We ran ωB97M-V//ωB97X-D3(BJ) on the gas-phase dissociation HfCl2(NEtMe)⁻ → HfCl2⁻ + NEtMe (remark: not checked against measurements) and found that its dissociation energy at 0 K is 3.50 eV.
We ran ωB97M-V//ωB97X-D3(BJ) on the gas-phase dissociation InMe2I⁻ → InMeI⁻ + CH3 (remark: not checked against measurements) and found that its dissociation energy at 0 K is 1.39 eV.
We ran ωB97M-V//ωB97X-D3(BJ) on the gas-phase dissociation IrCp(N2)⁻ → Ir(N2) + Cp⁻ (remark: not checked against measurements) and found that its dissociation energy at 0 K is 2.81 eV.
We ran ωB97M-V//ωB97X-D3(BJ) on gas-phase elimination of an atomic chlorine anion from BCl2(OH)⁻ to leave BCl(OH) (remark: not checked against measurements; the ion is at best metastable) and found that its dissociation energy at 0 K is 1.28 eV.
We ran ωB97M-V//ωB97X-D3(BJ) on the gas-phase dissociation NsBu2⁺ (rearranged) → CH3CH2CH(CH3)N + CH3CHCH2CH3⁺ (parent molecule: di-sec-butylaminyl radical) (remark: not checked against measurements) and found that its dissociation energy at 0 K is 5.76 eV.
When the gas-phase dissociation AlCl2(NEtMe)⁻ → AlCl(NEtMe) + Cl⁻ is calculated with ωB97M-V//ωB97X-D3(BJ) (remark: not checked against measurements), the dissociation energy at 0 K is 2.21 eV.
We ran ωB97M-V//ωB97X-D3(BJ) on the gas-phase dissociation RuCl3(NH2)⁺ → RuCl2(NH2)⁺ + Cl (remark: not checked against measurements) and found that its dissociation energy at 0 K is 2.22 eV.
We ran ωB97M-V//ωB97X-D3(BJ) on C2F5Cl⁺ → C2F5⁺ + Cl (gas phase) (parent molecule: chloropentafluoroethane) (remark: not checked against measurements) and found that its dissociation energy at 0 K is 0.94 eV.